Calculated properties

gas-phase dissociative electron attachment e⁻ + SnMe3Ph → SnMe2Ph⁻ + CH3; ωB97M-V//ωB97X-D3(BJ) (remark: not checked against measurements); thermochemical onset at 0 K 1.15 eV
gas-phase dissociative electron attachment e⁻ + BH2Et → BH2 + C2H5⁻; r²SCAN-D4//ωB97X-D3(BJ) (remark: not checked against measurements); thermochemical onset at 0 K 4.46 eV
gas-phase dissociative ionization e⁻ + AlCl2(hfac) → AlCl(hfac)⁺ + Cl + 2 e⁻, hfac: hexafluoroacetylacetonato; ωB97M-V//ωB97X-D3(BJ) (remark: not checked against measurements); thermochemical onset at 0 K 11.82 eV
the gas-phase dissociative electron attachment e⁻ + RhMe → Rh⁻ + CH3; B2GP-PLYP-D3(BJ)//ωB97X-D3(BJ) (remark: not checked against measurements; a ground state's spin is unsure; an atom's spin-orbit lowering may be too small); thermochemical onset at 0 K 1.35 eV
gas-phase dissociative ionization e⁻ + HtBu-amd → (CH3)3CNHC(CH2)NC(CH3)3 + H⁺ + 2 e⁻, parent molecule: N,N'-di-tert-butylacetamidine; ωB97M-V//ωB97X-D3(BJ); thermochemical onset at 0 K 17.55 eV
gas-phase dissociative electron attachment e⁻ + Si(iPr)Cl3 → SiCl3⁻ + iPr; PBE0-D3(BJ)//ωB97X-D3(BJ) (remark: not checked against measurements); thermochemical onset at 0 K 0.74 eV
dissociative electron attachment to gas-phase HfF2(NH3) yielding HfF(NH3)⁻ + F; ωB97M-V//ωB97X-D3(BJ) (remark: not checked against measurements; the spin-orbit correction may lower a closed shell slightly too much; a ground state's spin is unsure); thermochemical onset at 0 K 6.69 eV
dissociative electron ionisation of an isolated SnHBr3 molecule giving neutral SnHBr2, Br⁺ and 2 outgoing electrons; PBE0-D3(BJ)//ωB97X-D3(BJ) (remark: not checked against measurements); thermochemical onset at 0 K 14.87 eV
gas-phase ion-pair formation e⁻ + Al(iPr)2 → Al(iPr)⁺ + iPr⁻ + e⁻; B2GP-PLYP-D3(BJ)//ωB97X-D3(BJ) (remark: not checked against measurements); thermochemical onset at 0 K 8.92 eV
the gas-phase dissociative ionization e⁻ + TiCp(NH2)2 → Ti(NH2)2 + Cp⁺ + 2 e⁻; PBE0-D3(BJ)//ωB97X-D3(BJ) (remark: not checked against measurements); thermochemical onset at 0 K 12.38 eV
electron attachment to an isolated RuF3(NH2) molecule with dissociation into neutral RuF3 and the NH2⁻ anion; ωB97M-V//ωB97X-D3(BJ) (remark: not checked against measurements; a ground state's spin is unsure); thermochemical onset at 0 K 1.61 eV
dissociative electron ionisation of isolated SiF(NH2)3 (products: SiF(NH2)2, NH2⁺, 2 e⁻); ωB97M-V//ωB97X-D3(BJ) (remark: not checked against measurements); thermochemical onset at 0 K 16.08 eV
the gas-phase dissociative ionization e⁻ + CoF3 → CoF2 + F⁺ + 2 e⁻; r²SCAN-D4//ωB97X-D3(BJ) (remark: not checked against measurements); thermochemical onset at 0 K 21.20 eV
SiCl(NH2)⁺ + Cl + 2e⁻ channel in electron ionization of gaseous SiCl2(NH2); CCSD(T)//ωB97X-D3(BJ) (remark: not checked against measurements); thermochemical onset at 0 K 11.65 eV
electron-induced breakup of a free Ta(OH) molecule into atomic tantalum, the OH⁺ cation and 2 outgoing electrons; PBE0-D3(BJ)//ωB97X-D3(BJ) (remark: not checked against measurements; includes a large, rough spin-orbit shift; an atom's spin-orbit lowering may be too small); thermochemical onset at 0 K 17.66 eV
SF3⁺ + O + 2e⁻ channel in electron ionization of gaseous SOF3; r²SCAN-D4//ωB97X-D3(BJ) (remark: not checked against measurements); thermochemical onset at 0 K 12.73 eV